| Crystal | System | Theory | Remark | Hf 4f7/2 core-level binding energy (CLBE, from the surface's pre-adsorption vacuum level, aligned to one measured peak) [eV] |
|---|---|---|---|---|
| clean β-Ga2O3(010) surface | Hf atom (in Cl3Hf; bonded to 3 Cl, and to 3 O of the surface) of reacted HfCl4 (split into Cl3Hf (on Ga and O) and Cl (on Ga)), adsorbed at an areal density of 0.73/nm² | HSE06 ΔSCF on r²SCAN+rVV10 geometries | its lab check passed, but had no case like this; the surface is metastable, as it has a lower form; its calibration, in a metal, may not carry over; other products may be lower; less sure for a transition metal in a compound | 22.25 |
| fluorinated monoclinic HfO2(-111), with 18.3 F per nm² | surface Hf atom (bonded to 4 F and 4 O; 2.2 Å below the adsorbate-free surface's top heavy atom; one of 2 alike) beside intact adsorbed acetone, coverage 0.76 per nm² | HSE06 ΔSCF on r²SCAN+rVV10 geometries | its lab check passed, but had no case like this; the surface is metastable, as it has a lower form; its calibration, in a metal, may not carry over; a bond of the surface opens; less sure for a transition metal in a compound | 24.83 |
| TiO2(001) (anatase, hydroxylated, terminal OH at 4.7 nm⁻²) | Hf atom (bonded to 4 I, and to 2 O of the surface) of intact adsorbed HfI4, adsorbed at an areal density of 0.78/nm² | HSE06 ΔSCF on r²SCAN+rVV10 geometries | its lab check passed, but had no case like this; the real surface's full reconstruction is left out; its calibration, in a metal, may not carry over; less sure for a transition metal in a compound | 22.46 |
| α-cristobalite SiO2(101) with 4.9 single silanols per nm² | Hf atom (in a molecule with no bond to the surface; bonded to 12 C) of intact adsorbed HfCp2Me2, coverage 0.61 per nm² | HSE06 ΔSCF on r²SCAN+rVV10 geometries | its lab check passed, but had no case like this; its calibration, in a metal, may not carry over; less sure for a transition metal in a compound | 20.56 |